First-principles data

Formula  Symmetry  Theory  Calculated band gap [eV]
Fe1 Na1 Ni2 O6  P1  r²SCAN  0.49